* PdSnBi2 (Cmmm), on the lattice of PdSnSb2: r²SCAN+SOC calculated band gap 0.00 eV
* YScCu2Ga2 (P-3m1), at 3 GPa: r²SCAN N(E) within ~0.2 eV of E_F 0.378 states/eV per atom
* RuAgZnSn (F-43m), on the lattice of RuRhZnSn: OFR2 N(E) within ~0.2 eV of E_F 0.511 states/eV per atom, mean Fermi speed 6.202 10⁵ m/s
* CaPt3B (P4mm): AM05 formation energy per atom -0.67 eV atom⁻¹
* NbZnF6 (P312), pressure: 20 GPa: WC N(E) within ~0.2 eV of E_F 1.093 states/eV per atom
* Cr4NbSc (F-43m): MS-B86bl N(E) within ~0.2 eV of E_F 0.559 states/eV per atom
* Sr3FeCu2O6 (C2/m), on the lattice of Ca3FeCu2O6: GGA-PBEsol softest optical mode frequency at q = 0 (negative if unstable) 104.4 cm^-1
* AlMgSiN3 (P21): GGA-PBEsol CBM effective mass 0.34 mₑ
* Al4InSb5 (I-4m2): GGA-PBEsol calculated E_g^dir 1.000 eV
* Zr3S3Se2Te (P3m1), biaxially strained by -1.6% in the (0001) plane: rVV10 N(E) within ~0.2 eV of E_F 0.229 states/eV per atom, total energy per atom referenced to zero strain 4.786 meV per atom, average in-plane stress (tensile positive) -2.072 GPa
* Al4Au4Sc2YLa (C2/m): vdW-DF2 formation energy per atom -0.76 eV atom⁻¹
* VBi2SbO8 (I-4), pressure: 20 GPa: HSE calculated E_g^dir 3.243 eV
* InAg2Ca (P4/mmm): vdW-DF-cx bulk modulus 59 GPa
* VTiP (Pmmn): MACE-MPA-0 (machine-learned potential) (remark: doubtful; without LO-TO splitting) highest Γ-point phonon frequency 421 cm^-1
* PbCuNi2 (I4/mmm): LDA (remark: without LO-TO splitting) highest Γ-point phonon frequency 224 cm^-1
* Al3Rh2Nb (P4/mmm), (001)-plane biaxial strain: +2%, cell clamped out of plane: HSE calculated band gap 0.00 eV